amorphous InGaZnO4 (quenching rate = 3 K/ps) with one O atom replaced by N (O site originally coordinated by Zn (1.98 Å) and three In (2.15, 2.17 and 2.19 Å)) was studied in DD-PBE0 (remark: a learned potential made the glass; not checked against measurements, and a related check on crystals missed; one site in one model), where its energy change on filling the oxygen vacancy from ½N2 (charge 0 before and -1 after, Fermi level at the conduction band edge, negative if favourable) equals -0.15 eV and its energy change on filling the oxygen vacancy from ½N2 (charge +2 before and -1 after, Fermi level at the conduction band edge, negative if favourable) equals -0.34 eV.
Within DD-PBE0, chlorine substituting for oxygen in amorphous indium gallium oxide with In:Ga = 1:2 (on a threefold-coordinated O site with Ga neighbors at 1.86, 1.87 and 2.06 Å in the pristine host) (remark: a learned potential made the glass; not checked against measurements; one site in one model; includes a lasting rearrangement of the glass) is found to have an energy change on filling the oxygen vacancy from ½Cl2 (charge 0 before and +1 after, Fermi level at the conduction band edge, negative if favourable) of -2.01 eV and an energy change on filling the oxygen vacancy from ½Cl2 (charge +2 before and +1 after, Fermi level at the conduction band edge, negative if favourable) of -2.54 eV.
Within r²SCAN, a-InGaZnO (In:Ga:Zn = 2:1:2) with one O atom replaced by N (O site originally coordinated by two Zn at 1.93 and 1.93 Å and two In at 2.16 and 2.22 Å) (remark: a learned potential made the glass; not checked against measurements, and a related check on crystals missed; one site in one model) is found to have an energy change on filling the oxygen vacancy from ½N2 (charge 0 before and -1 after, Fermi level at the conduction band edge, negative if favourable) of 0.19 eV and an energy change on filling the oxygen vacancy from ½N2 (charge +2 before and -1 after, Fermi level at the conduction band edge, negative if favourable) of 0.41 eV.
a-InGaZnO (In:Ga:Zn = 3:2:1) with one O atom replaced by N (O site coordinated by one Ga (1.89 Å), one Zn (1.94 Å) and two In (2.18, 2.49 Å) in the pristine host) was studied in HSE06 (remark: a learned potential made the glass; not checked against measurements, and a related check on crystals missed; one site in one model), where its energy change on filling the oxygen vacancy from ½N2 (charge 0 before and -1 after, Fermi level at the conduction band edge, negative if favourable) equals -0.03 eV and its energy change on filling the oxygen vacancy from ½N2 (charge +2 before and -1 after, Fermi level at the conduction band edge, negative if favourable) equals -0.08 eV.
N on O's site in amorphous In-Zn oxide (In:Zn = 2:1) (at an O site originally bonded to In at 2.10 Å, In at 2.18 Å, In at 2.26 Å, In at 2.26 Å) was studied in HISS (remark: a learned potential made the glass; not checked against measurements, and a related check on crystals missed; one site in one model), where its energy change on filling the oxygen vacancy from ½N2 (charge 0 before and -1 after, Fermi level at the conduction band edge, negative if favourable) equals 0.68 eV and its energy change on filling the oxygen vacancy from ½N2 (charge +2 before and -1 after, Fermi level at the conduction band edge, negative if favourable) equals 0.75 eV.
Within HISS, N on O's site in amorphous Ga-Zn oxide (Ga:Zn = 5:1) (at an O site originally bonded to Ga at 1.90 Å, Ga at 1.92 Å, Zn at 2.01 Å, Zn at 2.12 Å) (remark: a learned potential made the glass; not checked against measurements, and a related check on crystals missed; one site in one model) is found to have an energy change on filling the oxygen vacancy from ½N2 (charge 0 before and -1 after, Fermi level at the conduction band edge, negative if favourable) of -1.29 eV and an energy change on filling the oxygen vacancy from ½N2 (charge +2 before and -1 after, Fermi level at the conduction band edge, negative if favourable) of -3.87 eV.
Within HSE06 (relaxed in HSE06), a-InGaZnO (In:Ga:Zn = 1:1:2) with one O atom replaced by N (O site originally coordinated by Ga (1.83 Å) and three Zn (1.95, 1.97 and 2.05 Å)) (remark: a learned potential made the glass; not checked against measurements, and a related check on crystals missed; one site in one model) is found to have an energy change on filling the oxygen vacancy from ½N2 (charge 0 before and -1 after, Fermi level at the conduction band edge, negative if favourable) of -0.03 eV and an energy change on filling the oxygen vacancy from ½N2 (charge +2 before and -1 after, Fermi level at the conduction band edge, negative if favourable) of -0.89 eV.
Within r²SCAN, a-InGaZnO (In:Ga:Zn = 1:1:4) with one O atom replaced by F (O site, d(Ga–O) = 1.85, 1.85 Å and d(Zn–O) = 1.92 Å in the defect-free cell) (remark: a learned potential made the glass; not checked against measurements; one site in one model) is found to have an energy change on filling the oxygen vacancy from ½F2 (charge 0 before and +1 after, Fermi level at the conduction band edge, negative if favourable) of -4.72 eV and an energy change on filling the oxygen vacancy from ½F2 (charge +2 before and +1 after, Fermi level at the conduction band edge, negative if favourable) of -4.63 eV.
Within r²SCAN, a-InGaZnO (In:Ga:Zn = 4:1:1) with one O atom replaced by N (on a threefold-coordinated O site with In neighbors at 2.08, 2.12 and 2.13 Å in the pristine host) (remark: a learned potential made the glass; not checked against measurements, and a related check on crystals missed; one site in one model; in a larger cell the conduction band may take its electrons) is found to have an energy change on filling the oxygen vacancy from ½N2 (charge 0 before and -1 after, Fermi level at the conduction band edge, negative if favourable) of 1.79 eV and an energy change on filling the oxygen vacancy from ½N2 (charge +2 before and -1 after, Fermi level at the conduction band edge, negative if favourable) of 2.64 eV.
fluorine substituting for oxygen in amorphous gallium zinc oxide with Ga:Zn = 1:5 (O site originally coordinated by Ga (1.82 Å) and three Zn (1.94, 2.07 and 2.11 Å)) was studied in HSE06 (relaxed in HSE06) (remark: a learned potential made the glass; not checked against measurements; one site in one model), where its energy change on filling the oxygen vacancy from ½F2 (charge 0 before and +1 after, Fermi level at the conduction band edge, negative if favourable) equals -3.79 eV and its energy change on filling the oxygen vacancy from ½F2 (charge +2 before and +1 after, Fermi level at the conduction band edge, negative if favourable) equals -4.68 eV.
Within HISS, a-InGaZnO (In:Ga:Zn = 4:2:3) with one O atom replaced by F (threefold O site in the pristine host, with Ga at 1.80 Å, Zn at 1.89 Å and In at 2.14 Å) (remark: a learned potential made the glass; not checked against measurements; one site in one model) is found to have an energy change on filling the oxygen vacancy from ½F2 (charge 0 before and +1 after, Fermi level at the conduction band edge, negative if favourable) of -4.24 eV and an energy change on filling the oxygen vacancy from ½F2 (charge +2 before and +1 after, Fermi level at the conduction band edge, negative if favourable) of -5.16 eV.
a-InGaZnO (In:Ga:Zn = 1:4:1) with one O atom replaced by F (on a threefold-coordinated O site with Ga neighbors at 1.83, 1.87 and 1.97 Å in the pristine host) was studied in DD-PBE0 (remark: a learned potential made the glass; not checked against measurements; one site in one model), where its energy change on filling the oxygen vacancy from ½F2 (charge 0 before and +1 after, Fermi level at the conduction band edge, negative if favourable) equals -3.95 eV and its energy change on filling the oxygen vacancy from ½F2 (charge +2 before and +1 after, Fermi level at the conduction band edge, negative if favourable) equals -5.55 eV.